Within HSE06, B2 TiRu (space group Pm-3m) (-3% uniaxial strain along [111]) is found to have a theoretical band gap Eg of 0.00 eV. In the lab, unstrained TiRu (B2, Pm-3m) shows a band gap of 0 eV (a metal, no gap).